DFT (r2SCAN) gives Ag1 Au1 Ta1 (P4/nmm) an absorption cross section per unit volume of a small sphere in water from 400 to 700 nm of 16 μm²/μm³ and an absorption cross section per unit volume of a small sphere in water from 700 to 1350 nm of 4.0 μm²/μm³. DFT (r2SCAN) gives Ni1 Pt2 (Cmcm) an absorption cross section per unit volume of a small sphere in water from 400 to 700 nm of 12 μm²/μm³ and an absorption cross section per unit volume of a small sphere in water from 700 to 1350 nm of 2.5 μm²/μm³. DFT (r2SCAN) gives Ag1 Sc2 Y1 (Immm) an absorption cross section per unit volume of a small sphere in water from 400 to 700 nm of 25 μm²/μm³ and an absorption cross section per unit volume of a small sphere in water from 700 to 1350 nm of 7.6 μm²/μm³. r2SCAN+rVV10 predicts that Nb1 Te8 Zr3 (R-3m) has an absorption cross section per unit volume of a small sphere in water from 400 to 700 nm of 17 μm²/μm³ and an absorption cross section per unit volume of a small sphere in water from 700 to 1350 nm of 8.4 μm²/μm³. DFT (r2SCAN) gives Mg2Ga6Sn (Imm2) an absorption cross section per unit volume of a small sphere in water from 400 to 700 nm of 8.0 μm²/μm³ and an absorption cross section per unit volume of a small sphere in water from 700 to 1350 nm of 2.5 μm²/μm³. DFT (r2SCAN) gives As1 Hf1 Sb1 (P4/nmm) an absorption cross section per unit volume of a small sphere in water from 400 to 700 nm of 11 μm²/μm³ and an absorption cross section per unit volume of a small sphere in water from 700 to 1350 nm of 4.8 μm²/μm³. DFT (r2SCAN) gives SrMgPdGe2 (I-4m2) an absorption cross section per unit volume of a small sphere in water from 400 to 700 nm of 16 μm²/μm³ and an absorption cross section per unit volume of a small sphere in water from 700 to 1350 nm of 11 μm²/μm³. DFT (r2SCAN) gives Bi1 Hf1 P1 Zr1 (P-3m1) an absorption cross section per unit volume of a small sphere in water from 400 to 700 nm of 12 μm²/μm³ and an absorption cross section per unit volume of a small sphere in water from 700 to 1350 nm of 5.6 μm²/μm³. DFT (r2SCAN) predicts that Sn1 Yb2 (P63/mmc) has an absorption cross section per unit volume of a small sphere in water from 400 to 700 nm of 16 μm²/μm³ and an absorption cross section per unit volume of a small sphere in water from 700 to 1350 nm of 6.0 μm²/μm³. DFT (r2SCAN) gives Sc3IrCu (Cmcm) an absorption cross section per unit volume of a small sphere in water from 400 to 700 nm of 22 μm²/μm³ and an absorption cross section per unit volume of a small sphere in water from 700 to 1350 nm of 7.0 μm²/μm³. DFT (r2SCAN) predicts that Ga9 Ir2 Mg3 (Immm) has an absorption cross section per unit volume of a small sphere in water from 400 to 700 nm of 11 μm²/μm³ and an absorption cross section per unit volume of a small sphere in water from 700 to 1350 nm of 4.0 μm²/μm³. r2SCAN+rVV10 predicts that Sb2 Sn1 Te3 Y6 (C2/m) has an absorption cross section per unit volume of a small sphere in water from 400 to 700 nm of 13 μm²/μm³ and an absorption cross section per unit volume of a small sphere in water from 700 to 1350 nm of 10 μm²/μm³. DFT (r2SCAN) gives Ir1 Rh1 Ta1 V1 (I-4m2) an absorption cross section per unit volume of a small sphere in water from 400 to 700 nm of 9.0 μm²/μm³ and an absorption cross section per unit volume of a small sphere in water from 700 to 1350 nm of 4.3 μm²/μm³. DFT (r2SCAN) gives Cu4 Sb2 Sr1 (P42/mnm) an absorption cross section per unit volume of a small sphere in water from 400 to 700 nm of 17 μm²/μm³ and an absorption cross section per unit volume of a small sphere in water from 700 to 1350 nm of 5.7 μm²/μm³. DFT (r2SCAN) gives Sn2 Ta1 Ti5 (P-4m2) an absorption cross section per unit volume of a small sphere in water from 400 to 700 nm of 15 μm²/μm³ and an absorption cross section per unit volume of a small sphere in water from 700 to 1350 nm of 4.5 μm²/μm³. DFT (r2SCAN) gives Nb1 Si6 Ti2 (C222) an absorption cross section per unit volume of a small sphere in water from 400 to 700 nm of 9.6 μm²/μm³ and an absorption cross section per unit volume of a small sphere in water from 700 to 1350 nm of 5.6 μm²/μm³. DFT (r2SCAN) gives Ga3 Ir1 Mg3 (C2/m) an absorption cross section per unit volume of a small sphere in water from 400 to 700 nm of 16 μm²/μm³ and an absorption cross section per unit volume of a small sphere in water from 700 to 1350 nm of 4.0 μm²/μm³. DFT (r2SCAN) gives NbNiCu (P-6m2) an absorption cross section per unit volume of a small sphere in water from 400 to 700 nm of 9.3 μm²/μm³ and an absorption cross section per unit volume of a small sphere in water from 700 to 1350 nm of 4.4 μm²/μm³. DFT (r2SCAN) gives Ge1 Mn1 Yb1 (Pnma) an absorption cross section per unit volume of a small sphere in water from 400 to 700 nm of 14 μm²/μm³ and an absorption cross section per unit volume of a small sphere in water from 700 to 1350 nm of 4.6 μm²/μm³. DFT (r2SCAN) predicts that Cu2 In1 Zr2 (P4/mbm) has an absorption cross section per unit volume of a small sphere in water from 400 to 700 nm of 14 μm²/μm³ and an absorption cross section per unit volume of a small sphere in water from 700 to 1350 nm of 4.7 μm²/μm³. DFT (r2SCAN) predicts that In2 La1 Pt1 (Cmcm) has an absorption cross section per unit volume of a small sphere in water from 400 to 700 nm of 16 μm²/μm³ and an absorption cross section per unit volume of a small sphere in water from 700 to 1350 nm of 4.9 μm²/μm³. DFT (r2SCAN) predicts that Al2 C1 N1 Nb4 (P-3m1) has an absorption cross section per unit volume of a small sphere in water from 400 to 700 nm of 11 μm²/μm³ and an absorption cross section per unit volume of a small sphere in water from 700 to 1350 nm of 4.4 μm²/μm³. DFT (r2SCAN) gives Ba2RhAuZn6 (Fm-3m) an absorption cross section per unit volume of a small sphere in water from 400 to 700 nm of 12 μm²/μm³ and an absorption cross section per unit volume of a small sphere in water from 700 to 1350 nm of 7.6 μm²/μm³. DFT (r2SCAN) gives Ag1 Pd1 Y1 (Cmcm) an absorption cross section per unit volume of a small sphere in water from 400 to 700 nm of 27 μm²/μm³ and an absorption cross section per unit volume of a small sphere in water from 700 to 1350 nm of 5.5 μm²/μm³. DFT (r2SCAN) predicts that Cd1 Ga2 Li1 Pt2 (P-3m1) has an absorption cross section per unit volume of a small sphere in water from 400 to 700 nm of 25 μm²/μm³ and an absorption cross section per unit volume of a small sphere in water from 700 to 1350 nm of 2.8 μm²/μm³. DFT (r2SCAN) predicts that Cu2 Ga2 Ni2 Pt1 (C2/m) has an absorption cross section per unit volume of a small sphere in water from 400 to 700 nm of 19 μm²/μm³ and an absorption cross section per unit volume of a small sphere in water from 700 to 1350 nm of 5.2 μm²/μm³. DFT (r2SCAN) gives In4 Mg5 Pd4 (I4/m) an absorption cross section per unit volume of a small sphere in water from 400 to 700 nm of 17 μm²/μm³ and an absorption cross section per unit volume of a small sphere in water from 700 to 1350 nm of 3.3 μm²/μm³. DFT (r2SCAN) predicts that Pt6 Rh1 Zn1 (P4/mmm) has an absorption cross section per unit volume of a small sphere in water from 400 to 700 nm of 12 μm²/μm³ and an absorption cross section per unit volume of a small sphere in water from 700 to 1350 nm of 2.6 μm²/μm³. DFT (r2SCAN) predicts that Ti4PS5 (C2/m) has an absorption cross section per unit volume of a small sphere in water from 400 to 700 nm of 18 μm²/μm³ and an absorption cross section per unit volume of a small sphere in water from 700 to 1350 nm of 9.6 μm²/μm³. DFT (r2SCAN) gives Li2AuCd2 (C2/m) an absorption cross section per unit volume of a small sphere in water from 400 to 700 nm of 38 μm²/μm³ and an absorption cross section per unit volume of a small sphere in water from 700 to 1350 nm of 2.9 μm²/μm³. DFT (r2SCAN) gives La3Cu3Ga8 (Immm) an absorption cross section per unit volume of a small sphere in water from 400 to 700 nm of 12 μm²/μm³ and an absorption cross section per unit volume of a small sphere in water from 700 to 1350 nm of 3.4 μm²/μm³. DFT (r2SCAN) predicts that Mg3 Pd12 Pt1 (P4/mmm) has an absorption cross section per unit volume of a small sphere in water from 400 to 700 nm of 17 μm²/μm³ and an absorption cross section per unit volume of a small sphere in water from 700 to 1350 nm of 3.5 μm²/μm³.